{"compound": "glassy Hf2Si2O5N2", "system": "reaction Si-N + NH3 → Si-NH2 + H-N of one molecule with one Si-N bond, at one 1.78 Å bond picked for a low transition state and for a low product, with the attacked Si bonded to 3 O and 1 N, and the leaving N to 3 Si at angles of 116° and 120° to the bond", "method": "r2SCAN on r2SCAN+rVV10 geometries", "remark": "barely checked against measurements; a learned potential made the glass; probably about 0.2 eV too low, to judge by coupled cluster on molecules; the search is unsure in glasses with a metal", "transition state energy ETS (referenced to the free gas and pristine glass) [eV]": 0.40, "E_act with respect to the molecule's most favorable state next to the bond [eV]": 0.25}
{"compound": "Mo(110) (clean surface)", "system": "reaction Hf(NMe2)4 → C8H23HfN4* + H* (by C-H scission; Hf(NMe2)4 = tetrakis(dimethylamido)hafnium) at a full inhibitor layer of pyridine (bound by pyridine → C5H4N* + ½ H2; 4.6 per nm²), 1.54 nm² of surface per supercell", "method": "rev-vdW-DF2//r2SCAN+rVV10", "remark": "not checked against measurements", "ETS relative to the separated reactants [eV]": 1.63, "energy barrier with respect to the adsorbed state [eV]": 2.23, "ΔE‡ shift of the TS level by the inhibitor (inhibited − uninhibited, best site on each) [eV]": 4.45}